We ran PBEsol + non-self-consistent spin-orbit coupling on rescaled r2SCAN geometries on a free-standing 1.35 nm thick (100) film of HfN in Fm-3m (6 atomic layers, 300 K, current along [011]) (remark: not checked against measurements) and found that its G_ball/W is 15.6 G₀/nm, its specific ballistic conductance Gb/A is 0.895 ×10¹⁵ S/m², its ballistic conductance per unit area relative to bulk is 0.781 and its electrical conductivity normalized to the bulk value for the same constant relaxation time is 0.729. When an unsupported (110) film with a thickness of 1.12 nm, made of wolfram in Im-3m, #229 (5 atomic layers, with 7 H atoms/nm² adsorbed in an ordered layer on the top face, 300 K, current along [1-1-1]) is calculated with PBEsol on rescaled r2SCAN geometries (remark: not checked against measurements), the Sharvin conductance per unit width with EF shifted by -0.2 eV is 13.6 G₀/nm, the Sharvin conductance per unit width with EF shifted by -0.1 eV is 14.8 G₀/nm, the Sharvin conductance per unit width with EF shifted by +0.1 eV is 16.3 G₀/nm and the Sharvin conductance per unit width with EF shifted by +0.2 eV is 16.9 G₀/nm. When an unsupported (01-12) film with a thickness of 0.42 nm, made of Pt₂Al₃ in P-3m1, #164 (6 atomic layers, 300 K, current along [01-1-1]) is calculated with PBEsol on rescaled r2SCAN geometries (remark: not checked against measurements), the Sharvin conductance per unit width with EF shifted by -0.2 eV is 2.63 G₀/nm, the Sharvin conductance per unit width with EF shifted by -0.1 eV is 2.78 G₀/nm, the Sharvin conductance per unit width with EF shifted by +0.1 eV is 3.00 G₀/nm and the Sharvin conductance per unit width with EF shifted by +0.2 eV is 2.59 G₀/nm. When an unsupported (010) film with a thickness of 3 nm, made of nickel monosilicide in Pnma, #62 (18 atomic layers, with 3.5 N atoms/nm² adsorbed in an ordered layer on the top face, 300 K, current along [100]) is calculated with DFT (r2SCAN) (remark: not checked against measurements), the Sharvin conductance per unit width with EF shifted by -0.2 eV is 18.5 G₀/nm, the Sharvin conductance per unit width with EF shifted by -0.1 eV is 18.9 G₀/nm, the Sharvin conductance per unit width with EF shifted by +0.1 eV is 21.6 G₀/nm and the Sharvin conductance per unit width with EF shifted by +0.2 eV is 22.4 G₀/nm. When an unsupported (101) film with a thickness of 1.13 nm, made of ditungsten nitride in I4₁/amd, #141 (18 atomic layers, both faces W-terminated and cut 0.94 Å above the next N/W layer, 300 K, current along [010]) is calculated with RPBE on rescaled r2SCAN geometries (remark: not checked against measurements; functionals differ widely on its moments), the G_ball/W is 6.66 G₀/nm, the specific ballistic conductance Gb/A is 0.453 ×10¹⁵ S/m², the ballistic conductance per unit area relative to bulk is 0.513, the electrical conductivity normalized to the bulk value for the same constant relaxation time is 0.290 and the majority-spin fraction of the ballistic conductance is 51 %. When a free-standing 1.07 nm thick (100) film of Cu in Fm-3m (6 atomic layers, with 7.8 N atoms/nm² adsorbed in an ordered layer on the top face, 300 K, current along [001]) is calculated with PBEsol on rescaled r2SCAN geometries (remark: not checked against measurements), the Sharvin conductance per unit width with EF shifted by -0.2 eV is 9.10 G₀/nm, the Sharvin conductance per unit width with EF shifted by -0.1 eV is 8.42 G₀/nm, the Sharvin conductance per unit width with EF shifted by +0.1 eV is 9.52 G₀/nm and the Sharvin conductance per unit width with EF shifted by +0.2 eV is 10.2 G₀/nm. We ran RPBE on rescaled r2SCAN geometries on an unsupported (110) film with a thickness of 2.95 nm, made of titanium monoaluminide in P4/mmm, #123 (indices of the four-atom cell, 21 atomic layers, both faces Al-terminated, 300 K, current along [001]) (remark: not checked against measurements; functionals differ widely on its moments) and found that its G_ball/W is 24.0 G₀/nm, its specific ballistic conductance Gb/A is 0.623 ×10¹⁵ S/m², its ballistic conductance per unit area relative to bulk is 0.870 and its electrical conductivity normalized to the bulk value for the same constant relaxation time is 0.739. We ran RPBE on rescaled r2SCAN geometries on an unsupported (100) film with a thickness of 0.5 nm, made of gold dialuminide in Fm-3m, #225 (3 atomic layers, both faces Al-terminated, 300 K, current along [001]) (remark: not checked against measurements) and found that its G_ball/W is 6.60 G₀/nm, its specific ballistic conductance Gb/A is 1.01 ×10¹⁵ S/m², its ballistic conductance per unit area relative to bulk is 1.39 and its electrical conductivity normalized to the bulk value for the same constant relaxation time is 1.19. When an unsupported (110) film with a thickness of 2.33 nm, made of OsAl in Pm-3m, #221 (11 atomic layers, 300 K, current along [1-10]) is calculated with PBEsol on rescaled r2SCAN geometries (remark: not checked against measurements), the Sharvin conductance per unit width with EF shifted by -0.2 eV is 29.2 G₀/nm, the Sharvin conductance per unit width with EF shifted by -0.1 eV is 28.7 G₀/nm, the Sharvin conductance per unit width with EF shifted by +0.1 eV is 27.9 G₀/nm and the Sharvin conductance per unit width with EF shifted by +0.2 eV is 26.0 G₀/nm. When an unsupported (110) film with a thickness of 2.9 nm, made of molybdenum in Im-3m, #229 (13 atomic layers, with 7.1 F atoms/nm² adsorbed in an ordered layer on the top face, 300 K, current along [1-1-1]) is calculated with DFT (r2SCAN) (remark: not checked against measurements), the G_ball/W is 39.0 G₀/nm, the specific ballistic conductance Gb/A is 1.04 ×10¹⁵ S/m², the ballistic conductance per unit area relative to bulk is 0.867, the electrical conductivity normalized to the bulk value for the same constant relaxation time is 0.684 and the G_bal/G_bal,clean along the same crystal direction is 0.842. We ran RPBE on rescaled r2SCAN geometries on an unsupported (101) film with a thickness of 0.59 nm, made of moly disilicide in I4/mmm, #139 (6 atomic layers, both faces Si-terminated and cut 0.99 Å above the next Mo layer, with 7.4 N atoms/nm² adsorbed in an ordered layer on the top face, 300 K, current along [010]) (remark: not checked against measurements; partly reconstructed from the ideal cut; functionals differ widely on its moments) and found that its G_ball/W is 4.27 G₀/nm, its specific ballistic conductance Gb/A is 0.553 ×10¹⁵ S/m², its ballistic conductance per unit area relative to bulk is 4.96, its electrical conductivity normalized to the bulk value for the same constant relaxation time is 2.95 and its G_bal/G_bal,clean along the same crystal direction is 0.863. When an unsupported (100) film with a thickness of 0.69 nm, made of niobium monoarsenide in I4₁md, #109 (4 atomic layers, with 2.4 F atoms/nm² adsorbed in an ordered layer on the top face, 300 K, current along [001]) is calculated with PBEsol + non-self-consistent spin-orbit coupling on rescaled r2SCAN geometries (remark: not checked against measurements; a slightly lower magnetic state may exist), the G_ball/W is 1.91 G₀/nm, the specific ballistic conductance Gb/A is 0.216 ×10¹⁵ S/m², the ballistic conductance per unit area relative to bulk is 10.7 and the electrical conductivity normalized to the bulk value for the same constant relaxation time is 9.23.